Calculated properties

We ran r2SCAN+rVV10 on the (100) surface of Bi2Mo3Te3 (C2/m) and found that its specific surface energy is 0.34 J m-2.
When Bi2 Hg2 Tl1(101) surface (I4/mmm, No. 139) is calculated with r2SCAN+rVV10, the specific surface energy is 0.37 J m-2.
When the (010) surface of BiSc5Se4 (Immm) is calculated with DFT (r2SCAN), the specific surface energy is 0.46 J m-2.
When Cd1 Li2 Si1 Te4(101) surface (I-4, No. 82) is calculated with DFT (r2SCAN) (remark: may be polar), the specific surface energy is 0.33 J m-2.
When calcite-type NaNO<sub>3</sub>(10-14) surface is calculated with DFT (r2SCAN), the specific surface energy is 0.20 J m-2.
When N5 Nb1 Ti4(101) surface (C2/m, No. 12) is calculated with DFT (r2SCAN), the specific surface energy is 1.43 J m-2.
We ran DFT (r2SCAN) on Hf1 Mo1(210) surface (Pm-3m, No. 221) and found that its specific surface energy is 2.20 J m-2.
When the (001) surface of Lu2Hg9Ge4F24 (P-1) is calculated with r2SCAN+D4, the specific surface energy is 0.26 J m-2.
When Au1 Gd1 O6 Ti2(001) surface (Pmc2<sub>1</sub>, No. 26) is calculated with DFT (r2SCAN), the specific surface energy is 0.83 J m-2.
We ran r2SCAN+rVV10 on Be1 Sb2 Si1(213) surface (I-42d, No. 122) (remark: may be polar) and found that its specific surface energy is 1.07 J m-2.
We ran DFT (r2SCAN) on Be2 Co1 Fe1(114) surface (I4/mmm, No. 139) (remark: perhaps lowered by a distortion) and found that its specific surface energy is 2.60 J m-2.
We ran DFT (r2SCAN) on Al1 Gd1 Nb2 O6(10-2) surface (C2, No. 5) and found that its specific surface energy is 1.68 J m-2.